Calculated properties

Crystal & Case & Method & Remark & Result \\
\hline
O-doped Σ3 (111)[1$\bar{1}$0] symmetric tilt grain boundary of fcc Rh & 0.75 nm² per solute atom & GGA-PBEsol & only its sign in r2SCAN was checked against measurements & Rice-Wang ΔW$_{sep}$ per solute, most favorable free-surface site on either side of the fracture (< 0 embrittling) -3.53 eV \\
boron solute at the Σ9 (114)[1$\bar{1}$0] coincidence-site-lattice symmetric tilt boundary in bcc tungsten & 0.85 nm² per solute atom & GGA-PBEsol & only its sign in r2SCAN was checked against measurements & Rice-Wang ΔW$_{sep}$ per solute, most favorable free-surface site on either side of the fracture (< 0 embrittling) 0.46 eV \\
nickel at the coincidence-lattice interface of rhodium (111) with the titanium-terminated (111) face of TiN & A = 1.00 nm² per solute, coincidence lattice of 16:13 surface meshes, azimuthal rotation 13.9°, TiN strained by -0.4% and -0.4% & r²SCAN & this method missed its lab check; an idealized interface, with no sites tried inside the TiN; the conductor would break within itself first & free-surface minus interface segregation energy per solute atom (Rice-Wang, negative = embrittling), with the solute on the TiN fracture surface 0.19 eV; solute effect on work of separation, ΔW$_{sep}$ per unit area, solute on the TiN cleavage surface 0.03 J/m^2 \\
Ti at the Σ5 (210)[001] symmetric tilt grain boundary in fcc Cu & one solute atom per 0.86 nm² & RPBE & only its sign in r2SCAN was checked against measurements & Rice-Wang ΔW$_{sep}$ per solute, most favorable free-surface site on either side of the fracture (< 0 embrittling) 0.00 eV \\